Calculations on monoclinic ZrMo$_{2}$O$_{8}$ (001) grown on hexagonal CaP (10$\bar{1}$0) with r²SCAN+rVV10 yield a work of separation W$_{sep}$ of 1.55 J/m^2, a shortest interatomic distance across the interface of 2.24 Å and an interface dipole Δ of 1.55 eV.

Calculations on monoclinic CuAl (001) grown on cubic CrN (100) with r²SCAN+rVV10 (remark: this method failed a lab check: work of separation) yield a work of separation W$_{sep}$ of 2.04 J/m^2.

With r²SCAN+rVV10, we obtain for Tl(0001) on C-ended WC(0001) (tungsten carbide structure) a work of separation W$_{sep}$ of 2.03 J/m^2, a work of adhesion (limited to the metal's work of cohesion) of 0.94 J/m^2, an angle of contact of 0 ° and a metal–substrate distance of 1.99 Å.

With r²SCAN+rVV10, we obtain for tetragonal Sr$_{2}$TiO$_{4}$ (001) grown on hexagonal SrAgP (10$\bar{1}$0) a work of separation W$_{sep}$ of 0.60 J/m^2, a shortest interatomic distance across the interface of 2.26 Å and an interface dipole Δ of -1.29 eV.

With r²SCAN+rVV10, we obtain for orthorhombic NbB (001) grown on cubic YSb (100) a work of separation W$_{sep}$ of 2.27 J/m^2, a shortest interatomic distance across the interface of 2.62 Å and a Φ(NbB) − Φ(YSb) of -0.60 eV.

With r²SCAN+rVV10, we obtain for I4/mmm ZrH2(101) on Pm-3m LaCd(100) a work of separation W$_{sep}$ of 1.76 J/m^2, a shortest interatomic distance across the interface of 2.42 Å and a Φ(ZrH$_{2}$) − Φ(LaCd) of 1.02 eV.

With r²SCAN+rVV10, we obtain for hexagonal Zn (0001) grown on hexagonal WC (10$\bar{1}$1) a work of separation W$_{sep}$ of 2.69 J/m^2, a shortest interatomic distance across the interface of 2.17 Å and a Φ(Zn) − Φ(WC) of 0.02 eV.

Calculations on tetragonal TaO$_{2}$ (100) grown on monoclinic ScTaO$_{4}$ (010) with r²SCAN+rVV10 (remark: this method failed a lab check: work of separation) yield a work of separation W$_{sep}$ of 1.16 J/m^2.